First-principles data

transition-state theory on optB88-vdW//r²SCAN+rVV10 run on amorphous TiO2 with 4.1 OH per nm², MoOF4 adsorbed, 1.46 nm² cell, gas at 10 Pa (remark: not checked against measurements; one patch of a glass that a learned potential made) finished: lg θeq for molecular adsorption at 250 °C, with no reactions considered = -2.6
HSE06-D3(BJ)//r²SCAN+rVV10 with a ωB97M-V cluster correction run on otherwise H-covered Si(110), reaction GeH4(g) → GeH3* + H* (dissociative adsorption) at two bonded surface atoms (bare Ge and bare Ge), 1.25 nm² cell (remark: not checked against measurements) finished: adsorption energy prior to reaction, negative for binding = -0.40 eV, E(product) − E(separated reactants) = -1.97 eV
optB88-vdW//rev-vdW-DF2 run on Pd2B (space group Pnnm, No. 58) (remark: not checked against measurements; counts from a falsely ferromagnetic state of an element) finished: ΔEf = -0.24 eV atom⁻¹
r²SCAN-D4//ωB97X-D3(BJ) run on the gas-phase dissociation MoCl4(NCMe) → MoCl4 + MeCN, NCMe: acetonitrile (remark: not checked against measurements) finished: BDE(0 K) = 0.80 eV
PBEsol run on RuAl (space group Pm-3m, No. 221), randomly distributed N interstitials, defect-to-lattice-site ratio 11.8:100 finished: density of states at the Fermi level = 0.42 states/(eV atom)
r²SCAN+rVV10 run on Gd/F co-substituted polar orthorhombic ZrO2, Gd at 3.12% of the cation sublattice and F at 1.56% of the anion sublattice, zero pressure, one Zr31GdO63F SQS finished: ⟨Z*⟩ of Gd = 4.06 e, ⟨Z*⟩ of Zr = 5.36 e, ⟨Z*⟩ of O = -2.68 e, ⟨Z*⟩ of F = -1.57 e
r2SCAN run on low quartz (SiO2), (C_O–F_i) defect complex, ground-state configuration in each charge state (remark: not checked against measurements) finished: relaxation volume (charge state -1, electron reservoir at the VBM) = 19.8 Å³, relaxation volume in charge state -1 with the Fermi level at the conduction band minimum = 4.9 Å³, strain derivative of the defect formation energy, dE_f/dε, for biaxial tension in the (001) plane, q = -1, EF at the VBM = -109 meV/%, minimum ∂E_form/∂ε over orientations, uniaxial tension along [100] with lateral relaxation, charge state -1, Fermi level at Ev = -63 meV/%, max ∂E_form/∂ε for [100] uniaxial stress, tension positive, maximum taken over orientations, charge state q = -1, εF = VBM = -24 meV/%
r2SCAN run on Ir substituting for Ti in amorphous Ti42C17N41, averaged over the different sites (remark: not checked against measurements; a learned potential made the glass; some hops differ from the host atom's; sites were chosen for an easy hop of the host's atom) finished: dopant–vacancy pair binding energy, adjacent Ti vacancy, positive if attractive = -0.18 eV, Q − Q_self for the vacancy hop, with Ti as the self-diffusing atom (barrier difference less binding) = -0.10 eV
LAK on r²SCAN geometries run on amorphous InGaZnO4 quenched at 3 K/ps, H atom (of a hydroxyl; nearest O at 0.974 and 2.02 Å; its O has Ga at 1.88 Å (which has 4 O), Zn at 2.09 Å (4 O), Zn at 2.39 Å (4 O)) at interstitial H (charge +1; as a hydroxyl; nearest metals Zn at 2.6 Å, Ga at 2.6 Å, Zn at 2.7 Å, In at 2.8 Å and In at 3.2 Å) (remark: such values missed their lab check, which had only other elements; a learned potential made the glass; includes a lasting rearrangement of the glass) finished: ²H QCC (C_Q) = 0.270 MHz, EFG asymmetry parameter η = 0.02
rev-vdW-DF2//r²SCAN+rVV10 run on NH2/NH-terminated β-Si3N4(10-10) (4.5 NH2/nm², 4.5 NH/nm²), etch step (*N)3Si(NH2) + HF(g) → (*N)2SiF(NH2) + *NH (HF breaking the Si-N back bond, with a neighbouring group of the surface as the proton's relay), computational cell spanning 1.32 nm² in the surface plane (remark: r2SCAN+rVV10 missed its lab check on barriers) finished: activation barrier relative to the adsorbed reactants = 1.89 eV, transition-state energy relative to the separated reactants = 1.03 eV, activation energy of the reverse reaction = 1.40 eV
LDA run on barium-doped ZrO2 in the polar Pca2_1 phase, Ba on 3.12% of cation sites with compensating V_O on 1.56% of O sites, coherent with the (111) plane of the polar phase at -3% biaxial strain, in its own most stable orientation, one SQS supercell (Zr31BaO63) (remark: not checked against measurements) finished: ΔE relative to the polar Pca2_1 film = 0.0 meV per formula unit
HSE06 run on an O vacancy with added H near the interface of amorphous HfO2 on amorphous In2O3, 2.4 Å into the amorphous In2O3 from interface 1 (remark: one site in one model; a lower structure may be missing; the passivant doesn't stay bonded at the defect; includes a wider rearrangement of the stack; not checked against measurements) finished: dissociation energy for release of a free H atom, EF = E_VBM of a-In2O3 = 5.13 eV, H binding energy with EF at midgap of a-In2O3 (free-atom reference, positive = bound) = 4.11 eV, binding energy with respect to atomic H (positive = exothermic binding) at EF = EC of amorphous In2O3 = 3.09 eV